Computed values

## tetragonal Ti8Cr (I4/mmm, no. 139)
BEEF-vdW results
density of states within about 0.2 eV of the Fermi energy: 1.931 states/eV per atom

## monoclinic Sn3S2Se (C2/c, no. 15)
GAM results
remark: doubtful: this method may have relaxed the cell to another structure than the given one
volume per atom: 29.4 Å³ per atom

## cubic Ti3SnO (Pm-3m, no. 221)
SevenNet-0 (machine-learned potential) results
longitudinal wave velocity of the polycrystalline aggregate: 5.470 km s⁻¹
shear sound speed (polycrystalline): 2.450 km s⁻¹
Debye temperature derived from elastic moduli: 335.5 K

## rhombohedral RuCo3GeSi3 (R3, no. 146)
PBEsol results
magnetization M: 0.11 μB per atom